Calculated properties

Formula, Space group, System, Theory, Remark, Result
SiH adsorbed on Si-terminated tetragonal WSi2(112), -, 1.24 nm² cell, r2SCAN+rVV10//rev-vdW-DF2, not checked against measurements, "E_f per adsorbate at 0.8 nm⁻² (average, referenced to SiH4(g) and H2(g)) -0.36 eV; E_f per adsorbate at 9.6 nm⁻² (average, referenced to SiH4(g) and H2(g)) -0.31 eV"
Al-doped polar orthorhombic Hf0.75Zr0.25O2 (Pca2₁) with Al on 12.5% of cation sites and charge-compensating vacancies on 3.12% of O sites, -, "stress-free, one quasi-random Hf21Zr7Al4O62 cell", r2SCAN+rVV10, -, "cell volume normalised by the number of cation sites 33.00 Å³; average polar distortion amplitude per anion, measured from the fluorite positions 0.195 Å"
pristine monoclinic HfO2(-111), -, "S atom (bonded to H and C, and to Hf of the surface; donating an H bond to O) of intact adsorbed EtSH, coverage 0.76 per nm²", r2SCAN ΔSCF on r2SCAN+rVV10 geometries, "its lab check passed, but had no case like this; at best metastable, as a reacted form is lower", binding energy E_b of the sulfur 2p3/2 level with respect to the vacuum level of the surface without adsorbates (calibrated to one measured line) 168.39 eV
unsupported 8-cation-layer (101) slab cleaved from ferroelectric o-Hf0.5Zr0.5O2 (Pca21), -, "polar axis c, Hf and Zr in alternate planes, with 3 H2O taken up on each face per 37 Å² cell", r2SCAN on r2SCAN+rVV10 geometries, not checked against measurements; includes the effect of the field from its faces' net charge; it may have no barrier to the lower form; only metastable, "slab energy in excess of the bulk crystal and free H2O at 0 K, divided by the total area of both surfaces 0.043 J m⁻²; excess energy over the bulk monoclinic (P21/c) polymorph and free H2O molecules at 0 K 67.0 meV per cation"
amorphous InGaZnO4 surface at a coverage of 6.9 OH per nm², -, "surface Ga atom (bonded to 4 O, and to N of the adsorbate; 0.9 Å below the adsorbate-free surface's top heavy atom) beside intact adsorbed SiH(NMe2)3, coverage 0.86 per nm²", HSE06 ΔSCF on r2SCAN+rVV10 geometries, "its lab check passed, but had no case like this; one small patch, and a learned potential made the glass; the surface is metastable, as it has a lower form; its calibration, in a metal, may not carry over; at best metastable, as a reacted form is lower", binding energy E_b of the gallium 2p3/2 level with respect to the vacuum level of the surface without adsorbates (calibrated to one measured line) 1122.04 eV
bare Ru(0001), -, "bis(ethylcyclopentadienyl)ruthenium adsorbed on a full inhibitor layer of iodoethane (bound by EtI → C2H4* + I* + ½ H2; 2.5 per nm²), less one molecule per cell,, 1.57 nm² cell", optB88-vdW//r2SCAN+rVV10, not checked against measurements, energy change on adsorption of the intact molecule (negative if bound) -1.11 eV
amorphous In-Ga-Zn oxide (In:Ga:Zn = 1:4:1), -, "O atom (neighbours Ga at 1.87 Å (which has 4 O), Ga at 1.90 Å (3 O), In at 2.17 Å (6 O); 3.35 Å from the defect) at an O vacancy holding one H (charge 0; as H on metal; the missing O was bonded to 2 Ga and 1 Zn; nearest metals Ga at 1.7 Å, Ga at 2.0 Å, Zn at 2.2 Å, Ga at 3.3 Å and Ga at 3.3 Å)", DFT (r2SCAN), a learned potential made the glass; it may ionize in a larger cell; this form is never the stable one in HSE06, integrated s spin density within the atom's PAW sphere 0.011 electrons; n_p↑ − n_p↓ within the atomic PAW sphere 0.062 electrons
two-HF pathway for Si–N cleavage of the silicon nitride model cluster Si(NH2)3-NHSiH3 in water, -, "3 further explicit waters, etchant at 1 mol/L, its parts already together, an alternative to the lowest path found, associative path", LC-ωPBE-D3(BJ)/SMD//B3LYP-D4, this method missed its lab check; ωB97M-V's Si-N barriers are far below those from measured etch rates, maximum Gibbs energy rise from the reactants or any minimum to a later transition state at 25 °C 50.5 kJ mol⁻¹
bare TiN(100), -, "MoOCl4 adsorbed on a full inhibitor layer of butanethiol (bound by BuSH → C4H9S* + ½ H2; 5.6 per nm²), 1.78 nm² cell", transition-state theory on optB88-vdW//r2SCAN+rVV10, "not checked against measurements; its electronic state is in doubt; the adsorbed precursor is ionized, so this holds only at about one per cell; the reference layer relaxed to a lower form; with estimated vibrations", Arrhenius activation energy for molecular desorption (400 °C) 1.05 eV; base-10 logarithm of the rate constant for desorption of the intact molecule in s⁻¹ at 250 °C 6.5; base-10 logarithm of the rate constant for desorption of the intact molecule in s⁻¹ at 400 °C 8.7; base-10 logarithm of the rate constant for desorption of the intact molecule in s⁻¹ at 550 °C 10.2
isolated Cu atom dissolved in compacted a-SiO2, -, Fermi level at mid-gap, DD-PBE0 on r2SCAN geometries, not checked against measurements; the glass is a bond-switching model, most stable charge state 1 e
bare RuAl (110) substrate, -, "C atom (bonded to H and 2 C, and to Ru of the surface; one of 3 alike) of intact adsorbed pyridine, coverage 1.00 per nm²", r2SCAN ΔSCF on r2SCAN+rVV10 geometries, not checked against measurements, "core-level C 1s binding-energy shift (relative to C bonded to H and 2 C in gaseous pyridine, 1.39 and 1.39 Å from its heavy neighbours, after adding the adsorbate-free surface's work function) -2.11 eV; initial-state part of the C 1s shift (relative to C bonded to H and 2 C in gaseous pyridine, 1.39 and 1.39 Å from its heavy neighbours, after adding the adsorbate-free surface's work function) 0.86 eV; final-state (screening) part of the C 1s shift (relative to C bonded to H and 2 C in gaseous pyridine, 1.39 and 1.39 Å from its heavy neighbours, after adding the adsorbate-free surface's work function) -2.97 eV"
aqueous reaction with reactants H2O and SiHF(OH)2 and products SiF(OH)3 and H2, -, "undissociated molecules at 1 mol/L in pure water, no explicit solvent", PBE0-D3(BJ)/SMD//B3LYP-D4, checked against only a few measurements, Gibbs free energy change for the reaction at 25 °C -80.4 kJ mol⁻¹
P42/nmc tetragonal HfO2 containing 6.25% aluminum and 6.25% tantalum on the metal sites, -, "clamped to the polar phase's (001) plane at +2% biaxial strain, in its own lowest orientation, one quasi-random Hf28Al2Ta2O64 cell", r2SCAN+rVV10, "not checked against measurements; the tetragonal cell is distorted, and is tetragonal only on average", direction-averaged optical permittivity 4.60
elementary step IrO(CH2CHCHCH2)* + * → IrO* + CH2CHCHCH2* on Ir(111), -, -, r2SCAN+rVV10//rev-vdW-DF2, this method puts whole depositions too far uphill, energy of reaction with all species adsorbed separately -0.51 eV
self-trapped holes (a peroxide at charge +2) in amorphous In-Ga oxide (In:Ga = 1:1), -, "on atoms within a few Å of an O site at the top of the valence band, originally bonded to Ga at 1.88 Å, In at 2.06 Å, In at 2.08 Å", HISS, "a learned potential made the glass; not checked against measurements, and a related check on crystals missed; one site in one model", (+2/0) level's depth below the conduction band minimum 2.23 eV; (+2/0) level relative to the valence band maximum 1.34 eV
"polar orthorhombic (Pca21) HfO2 with Y on 12.5% of the cation sites, Si on 6.25% of the cation sites and compensating vacancies on 3.12% of the O sites", -, "stress-free, one quasi-random Hf26Y4Si2O62 cell", r2SCAN+rVV10, not checked against measurements; the polar phase is strongly distorted, direction-averaged optical permittivity 4.46
Hf3As2, Pnma, "r2SCAN structure, axes b < c < a", HSE06 + Boltzmann transport with a constant mean free path, not checked against measurements, "transverse orbital magnetoresistance ratio averaged over three axes for field times mean free path of 100 T nm 2.5 %; transverse orbital magnetoresistance ratio averaged over three axes for field times mean free path of 1000 T nm 49 %; longitudinal orbital MR ratio [ρ(B) − ρ(0)]/ρ(0) at Bℓ = 100 T nm, three-axis mean 1.2 %; longitudinal orbital MR ratio [ρ(B) − ρ(0)]/ρ(0) at Bℓ = 1000 T nm, three-axis mean 18 %"
NH2 on γ-phase TiAl(110) with Al termination, -, 1.37 nm² cell, optB88-vdW//rev-vdW-DF2, "not checked against measurements; at best metastable in rev-vdW-DF2; a forced packing, past saturation", "E_f per adsorbate at 17.5 nm⁻² (average, referenced to NH3(g) and H2(g)) -0.12 eV"
Si-terminated (021) surface of C49-TiSi2 containing one P-on-Ti point defect at a depth of 1.0 Å, -, "axes a < c < b, P relaxes off the site", rev-vdW-DF2, "this method missed its lab check on pure metals; the real surface would probably be partly covered by its own adatoms; metastable, as the impurity lies lower away from the site", "substitutional incorporation energy (P source: gaseous PH3 minus 3/2 H2, Ti sink: crystalline Ti) 2.38 eV"
oxygen-deficient Al-doped rutile TiO2 (2 Ti-site Al and 1 O vacancy in 8 f.u.), -, "lowest arrangement found, (101) film clamped to the lattice of RuO2, space group P1, the ideal rutile cell's axes", DFT (PBEsol), not checked against measurements, a-axis length 4.574 Å; b-axis lattice constant 4.467 Å; cell parameter along the c axis 2.957 Å; volume per formula unit 30.19 Å³; maximum deviation from 90° of the angles between lattice vectors 1.8 deg
amorphous Si3N4 with 4.3 NH2 and 4.3 NH per nm², -, "reaction N-H* + Ru(EtCp)(NC4H4) → N-Ru(EtCp)* + pyrrole (Ru(EtCp)(NC4H4) = (ethylcyclopentadienyl)(pyrrolyl)ruthenium) at a full inhibitor layer of acetic acid (bound by AcOH + NH2* → C2H3O2* + NH3; 4.3 per nm²), less one molecule per cell,, 1.16 nm² cell, gas at 10 Pa", transition-state theory on rev-vdW-DF2//r2SCAN+rVV10, not checked against measurements; its edge-sharing tetrahedra may be unusually reactive; one patch of a glass that a learned potential made; the slab has a lower form; with estimated vibrations, "base-10 logarithm of the per-site net rate in s⁻¹ at 150 °C, assuming no competing reactions -20.5; base-10 logarithm of the per-site net rate in s⁻¹ at 250 °C, assuming no competing reactions -15.9; base-10 logarithm of the per-site net rate in s⁻¹ at 350 °C, assuming no competing reactions -12.7"
a-SiO2 (1.4 free OH nm⁻²), -, "etch step (*O)3Si(OH) + HF(g) + H2O(g) → (*O)2SiF(OH) + *OH + H2O(g) (HF breaking the Si-O back bond, with H2O as the proton's relay), at the Si that starts bonded to O at 1.62, O at 1.63, O at 1.65 and O at 1.66 Å, whose 1.66 Å bond breaks, 1.45 nm² cell", HSE06-D3(BJ)//r2SCAN+rVV10 with a ωB97M-V cluster correction, "r2SCAN+rVV10 missed its lab check on barriers; one patch of a glass that a learned potential made; one site of one small amorphous model; other bonds change too; the surface is metastable, as it has a lower form", "overall reaction barrier, taken as the greatest climb from any state to a later one on the energy profile including desorption 0.60 eV"
bare anatase TiO2(101), -, "etch step *TiF2 + HF(g) → *TiF2-F + H (on 1 O) (HF splitting its H-F bond; once the site has reacted with 2 HF), 1.16 nm² cell", RPBE//r2SCAN+rVV10, not checked against measurements; a lower path may exist, E_a from the adsorbed state 0.45 eV; E_TS − E_separated reactants 0.24 eV; energy barrier for the back reaction 0.33 eV
W2N, I41/amd, "W lattice sites left vacant at random, 12.0 per 100 lattice sites, or 18% of the W sites", DFT (PBEsol), -, typical N–N nearest-neighbor distance 2.79 Å; typical d_NN(N→W) 2.04 Å; typical W–W nearest-neighbor distance 2.68 Å